Al2GaInBP5 [Cm] by mBJ -> average electron effective mass 0.42 m0
Ba2Mg4Si3GeO14 [Pm] by MACE-MPA-0 (machine-learned potential) -> bulk modulus K 78 GPa
Sn2GeSe6, isolated sheet, under an in-plane biaxial strain of -1% by PBEsol+D3(BJ) -> EA 5.33 eV
W3Se2Te4 [P3m1], +1.6% uniaxial strain along [1-100], other dimensions held by LDA (remark: doubtful: the gap is so narrow that the bands may be inverted) -> average electron effective mass 0.45 m0